Calculated properties

Task: estimate the RPBE result for Al_i diffusion along the Σ3 (112)[1-10] symmetric tilt boundary in IrAl (CsCl type) (remark: not checked against measurements).
Answer: segregation energy relative to the same defect in bulk IrAl (negative = favourable) -2.91 eV